Computed values

Compound	Symmetry	Method	Result
InGaSe3	P61	r2SCAN+rVV10 shifted to the HSE06 gap	ordinary refractive index at 589 nm 2.91; refractive index for 589 nm light polarised parallel to the c-axis 2.82
La2Cu3AgSn4	P-4m2	r²SCAN	average Bader charge of La 1.52 e; average Bader charge of Cu -0.42 e; average Bader charge of Ag -0.54 e; average Bader charge of Sn -0.31 e
C5H4CoNO3P	P21/c	r2SCAN+rVV10	average Bader charge of N -1.36 e; average Bader charge of H 0.11 e; average Bader charge of Co 1.38 e; average Bader charge of C 0.07 e; average Bader charge of P 3.71 e; average Bader charge of O -1.51 e
rubidium sodium aluminum antimonide Rb₂NaAlSb₂	Ibam	r2SCAN+rVV10	electron effective mass along [001] 0.42 mₑ; electron effective mass along b 0.79 mₑ; effective electron mass in the a direction 0.83 mₑ